First-principles data

Li substituting for Hg in Mg3Cd2HgTe6 (space group P3m1) (1 in 4) was studied in r²SCAN+D4 (remark: doubtful: the moment doesn't fit the electron count, so bands are partly filled on this k-mesh), where its total spin moment per cell equals 0.552 μ_B and its maximum atom-resolved spin moment equals 0.086 μ_B.
Si substituting for N (next to 2 Ga and 2 In) in InGa4N5 (space group Imm2) (1 in 15) was studied in vdW-DF-cx, where its calculated energy separation between the highest filled and lowest empty states equals 0.000 eV.
Within r2SCAN meta-GGA, YNb2Pd9 (space group I4/mmm, #139) is found to have a unit cell dimension a of 3.968 Å and a length of lattice vector c of 24.36 Å.
ZnAuAg3 (space group Cm, #8) was studied in WC (remark: doubtful: it includes the strain energy of another functional's geometry), where its alloy formation enthalpy from the C2/m parent compounds Au2Ag3 and Zn2Ag3 equals -19.66 meV per atom.
Within r²SCAN+SOC, an ordered W0.1Mo0.9(101) slab (space group P4/mmm, #123) (9.2-Å-thick slab) (remark: doubtful) is found to have an electronic DOS in a window of about ±0.2 eV centered on the Fermi energy of 0.767 states/eV per atom.
Within r2SCAN meta-GGA, Mg substituting for Li in Li2CuO2 (space group C2/m) (1 in 12) is found to have a ΔE_sub of -0.18 eV.
Within HSE06 hybrid DFT, a Ti2Rh(110) slab (space group I4/mmm, #139) (10.7-Å-thick slab) is found to have a calculated energy gap of 0.00 eV. As measured, bulk Ti2Rh (phase not stated) has a band gap of 0 eV (a metal, no gap).
a γ-Ni(111) slab (8.0-Å-thick slab) was studied in DFT (PBEsol), where its surface energy per unit area equals 2.30 J m-2. Experiment gives Ni (Fm-3m) a mean surface energy of 2.3 J/m².
YSc4Pd5 (space group P4/mmm, #123) was studied in DFT (PBEsol), where its mean atomic volume equals 18.1 Å³ per atom.
a MnTiF6(001) slab (space group Fm-3m, #225) (7.9-Å-thick slab) was studied in r2SCAN meta-GGA, where its ionization potential (IP) equals 7.12 eV.
Within HISS, a tetragonal GdNbO4(101) slab (14.2-Å-thick slab) is found to have a CBM depth below vacuum of 1.05 eV.
Within DFT-LDA, a two-dimensional structure of GaSBr (space group Pmn21, #31) (3 monolayers) is found to have a cleavage energy E_cl of 0.27 J m-2.
Within PET-MAD-S 1.6 (machine-learned potential), TaMo2C2 (space group P4/mbm, #127) is found to have an elastic modulus C44 of 89.83 GPa, a highest zone-center phonon frequency of the computed cell of 549.2 1/cm and a VRH Poisson's ratio of 0.354.
A neutral titanium vacancy defect (site 3 of 4) in Ti6InBi (space group Amm2, #38) (relative to the pure elements, supercell of 32 atoms) was studied in PET-OMAD-S (machine-learned potential), where its formation energy E_f equals 1.54 eV.
a Ti4C2O(001) slab (space group C2/m, #12) (4.6-Å-thick slab) was studied in r²SCAN+D3(BJ), where its vacuum work function equals 4.69 eV.
a MnNi3Zn2(10-10) slab (space group P-3m1, #164) (3.5-Å-thick slab) was studied in r2SCAN meta-GGA, where its net spin moment equals 0.83 Bohr magnetons per atom.
Within vdW-DF3-opt1, a ZrTe2(010) slab (space group C2/m, #12) (3.9-Å-thick slab) (remark: doubtful: it includes the strain energy of another functional's geometry) is found to have a surface energy per unit area of 0.63 J m-2.
Within r2SCAN meta-GGA, KMnVF6 (space group P312, #149) is found to have a maximum atom-resolved spin moment of 4.412 μ_B.
Within rev-vdW-DF2, a neutral Ga interstitial in In4Ga2N5As (space group P1) (24-atom cell) (remark: doubtful: a label or description may not fit the structure that was computed) is found to have an electronic DOS in a window of about ±0.4 eV centered on the Fermi energy of 0.163 states/eV per atom.
Within HSE06 hybrid DFT, an ordered Mg0.5Cd0.5S(010) slab (space group Pmmn, #59) (7.9-Å-thick slab) is found to have a surface energy per unit area of 0.38 J m-2.
ScIrO4 (space group P21/c, #14) was studied in optB86b-vdW, where its calculated energy gap equals 0.00 eV.
A neutral O vacancy (next to 1 Mo) in MoIn2SbO8 (space group Cmmm) (24-atom cell) was studied in optPBE-vdW (remark: not the ground state), where its total spin moment per cell equals 1.966 μ_B and its maximum atom-resolved spin moment equals 0.779 μ_B.
CoNi3Al3 (space group Imm2) was studied in EAM (force field) (remark: doubtful: it relaxed to a cell whose proportions differ from the given one's by over 8%), where its bulk modulus K equals 76 GPa.
Within TM, Zr6C3O2 (space group C2/m, #12) is found to have an electronic DOS in a window of about ±0.4 eV centered on the Fermi energy of 0.307 states/eV per atom.